Calculated properties

Compound; Symmetry; System; experimental value; Theory; Remark; Surface energy [J/m2]
tetragonal V3Si2; P4/mbm; (1 0 0) face, 12.6 Å thick layer; -; optB86b-vdW; doubtful: it includes the strain energy of another functional's geometry; 2.84
trigonal Ir2Pt; P-3m1; (0001) face, 20.0 Å thick layer; -; r²SCAN; -; 2.80
rhombohedral LaPd2Ga; R-3m; (11-20) face, 8.8 Å thick layer; -; rev-vdW-DF2; doubtful: it includes the strain energy of another functional's geometry; 1.27
Heusler TiCo2Sn; Fm-3m; (110) surface, 8.5 Å film; -; SevenNet-l3i5 (machine-learned potential); -; 1.30
orthorhombic BaCaCdPAs; Cmc21; (1 0 0) face, 8.7 Å thick layer; -; LDA; doubtful: it includes the strain energy of another functional's geometry; 0.94
orthorhombic La2IrPd; Amm2; (0 1 0) face, 5.9 Å thick layer; -; mBEEF; doubtful: it includes the strain energy of another functional's geometry; 1.08
orthorhombic CdHg2Zn2Se5; Imm2; (0 1 0) face, 8.3 Å thick layer; -; LDA; -; 0.39
Ti2MoMn3; P4/mmm; (110) surface, 4.2 Å film; -; PET-OMat-S (machine-learned potential); -; 2.35
tetragonal Ba2CoN2; I4/mmm; (0 0 1) face, 12.7 Å thick layer; -; r²SCAN; doubtful; 0.55
monoclinic PtNiCu6; C2/m; (0 1 0) face, 9.1 Å thick layer; -; MACE-MPA-0 (machine-learned potential); -; 1.54
CsCl-type YbIr; -; (1 1 0) face, 6.9 Å thick layer; -; N12; -; 1.52
V5Sb4; I4/m; (110) surface, 6.9 Å film; -; HSE; doubtful: it includes the strain energy of another functional's geometry; 0.48
tetragonal ScRuIn; I4mm; (1 1 0) face, 7.1 Å thick layer; -; r2SCAN+D3(BJ); -; 1.85
cubic Ti3Zn2N; P4132; (0 0 1) face, 8.4 Å thick layer; -; GGA-PBEsol; -; 2.38
tetragonal Ag4Cu; I4/m; (1 1 0) face, 13.4 Å thick layer; -; r2SCAN+SOC; doubtful: it includes the strain energy of another functional's geometry; 1.14
Pd; -; (1 1 1) face, 4.5 Å thick layer; Pd (fcc, Fm-3m): mean surface energy 2.1 J/m²; GGA-PBEsol; -; 1.71
tetragonal LaSnO; P4/nmm; (1 0 0) face, 8.1 Å thick layer; -; GGA-PBEsol; -; 0.70
orthorhombic HfRh6Al5; Cmmm; (0 1 0) face, 12.6 Å thick layer; -; r2SCAN+SOC; doubtful: it includes the strain energy of another functional's geometry; 1.90
tetragonal SrNi4In2; I4/mcm; (1 0 1) face, 13.8 Å thick layer; -; HSE; doubtful: it includes the strain energy of another functional's geometry; 1.08
orthorhombic Nb2Sn3; Cmce; (0 0 1) face, 14.2 Å thick layer; -; PET-OMat-S (machine-learned potential); -; 1.30
tetragonal Ti5AlSb2; I4/mcm; (1 0 1) face, 9.2 Å thick layer; -; r²SCAN; -; 1.67
monoclinic Sr2Bi2O2S3; C2/m; (0 1 0) face, 7.9 Å thick layer; -; r²SCAN; -; 0.59
Fe2P2O7; C2/m; (010) surface, 4.0 Å film; -; MACE-MPA-0 (machine-learned potential); -; 1.02
monoclinic In2V2O7; C2/m; (1 1 0) face, 15.4 Å thick layer; -; vdW-DF-cx; doubtful: it includes the strain energy of another functional's geometry; 0.75
hexagonal Mo3Ru2Ni; P-6m2; (11-20) face, 5.4 Å thick layer; -; HSE; doubtful: it includes the strain energy of another functional's geometry; 2.69
hexagonal LaCo2; P6/mmm; (11-20) face, 7.8 Å thick layer; -; CHGNet 0.3.0 (machine-learned potential); -; 1.01
rhombohedral Ru3PtAl4; R-3m; (11-20) face, 8.4 Å thick layer; -; PET-MAD-S 1.6 (machine-learned potential); -; 2.41
NbW4Mo; C2/m; (100) surface, 15.5 Å film; -; r2SCAN+SOC; -; 3.67
ScTi3; Pmmn; (001) surface, 15.7 Å film; -; PET-OMat-S (machine-learned potential); -; 1.35
monoclinic ScHf2Zn9; C2/m; (1 0 0) face, 12.5 Å thick layer; -; MS0; doubtful: it includes the strain energy of another functional's geometry; 1.56
rhombohedral Ag7Cu2; R-3; (10-11) face, 8.3 Å thick layer; -; EAM (force field); -; 1.08
tetragonal PdPtGe; P4/nmm; (1 0 0) face, 3.8 Å thick layer; -; r2SCAN+SOC; -; 1.31